MgO [Fm-3m], interstitial Cr, in the growth that favours it most, with chemical potentials relative to the elements of 0 eV for Cr
functional: r²SCAN with HSE06 band edges
remark: a lower state may be missing; not checked against measurements
formation energy in the +2 charge state with the Fermi level at the valence band maximum: 1.88 eV
formation energy in the +1 charge state with the Fermi level at the valence band maximum: 5.62 eV
formation energy in the 0 charge state with the Fermi level at the valence band maximum: 11.37 eV
formation energy in the -1 charge state with the Fermi level at the valence band maximum: 18.25 eV
E_form (E_F at midgap): 8.42 eV

gaseous BCl3(PMe3)⁺, doublet, in loosely held pieces, cation of: trichloro(trimethylphosphine)boron
functional: ωB97X-D3(BJ)
zero-point energy correction: 3.311 eV

single Ta atom adsorbed at the B step edge (triangular microfacet) of Cu(111)
functional: transition-state theory on RPBE with r²SCAN+rVV10's prefactor
remark: the same calculation in r2SCAN+rVV10 missed its lab check on barriers; the adatom is metastable, as it's lower once it enters or rearranges the surface; functionals disagree on its spin; only a scale, as the barrier is under 3 kT
adatom jump rate per path on the terrace at 25 °C: 8.7e+10 s⁻¹
adatom jump rate per path on the terrace at 100 °C: 1.6e+11 s⁻¹
adatom jump rate per path on the terrace at 250 °C: 3e+11 s⁻¹
adatom jump rate per path on the terrace at 400 °C: 4.3e+11 s⁻¹

Si-N cleavage reaction in the SiN_x wet etch by aqueous HCl (model cluster Si(NHSiH3)2F-NHSiH3), explicit solvation by 3 extra waters, 1 molar etchant in preassociated form, associative channel
functional: LC-ωPBE-D3(BJ)/SMD//B3LYP-D4
remark: this method missed its lab check; ωB97M-V's Si-N barriers are far below those from measured etch rates
Gibbs energy of activation at 25 °C taken as the largest increase from the reactants or any preceding minimum on or off the reaction path: 93.5 kJ mol⁻¹
log10 k (Eyring, per bond, k in s⁻¹, 25 °C, 1 M preassociated etchant): -3.6

H2O adsorbate on non-crystalline SiO2 with an areal density of 4.1 OH groups per nm², adsorbed without dissociation, 0.69/nm²
functional: r²SCAN+rVV10
remark: this method missed its lab check; one small patch, and a learned potential made the glass; the surface is metastable, as it has a lower form
E_ads (negative for stable adsorption): -0.78 eV

2H-WS2, Vac_S-C_S complex, 2H polytype, at the measured lattice, charge 0, atom: S with 3 W at 2.37 to 2.42 Å, 3.2 Å from the defect
functional: r²SCAN ΔSCF
remark: such values missed their lab check, which had only other elements
S 2p binding energy shift with respect to the pristine bulk: 0.07 eV
initial-state term of ΔE_B(S 2p) (defective minus perfect crystal): 0.08 eV
final-state term of the S 2p CLS (referenced to the defect-free bulk): -0.01 eV

amorphous 2:1:1 indium-gallium-zinc oxide, In atom (bonded to 6 O; 3.91 Å from the defect) at an O vacancy (charge 0; the missing O was bonded to 1 In, 1 Ga and 1 Zn; nearest metals Ga at 1.5 Å, In at 1.9 Å, Zn at 2.5 Å, Ga at 3.4 Å and Zn at 3.5 Å)
functional: r²SCAN
remark: such values missed their lab check, which had only other elements; a learned potential made the glass
QCC C_Q for In-115: 229 MHz
electric-field-gradient (EFG) asymmetry η: 0.55

pristine (100) surface of TiN, H2 adsorbed on a full inhibitor layer of pyridine (bound by pyridine → C5H4N* + ½ H2; 4.5 per nm²), 1.78 nm² supercell
functional: RPBE//r²SCAN+rVV10
remark: r2SCAN+rVV10 missed its lab check on layers' densities and losses
molecular ΔE_ads (negative for binding): 0.25 eV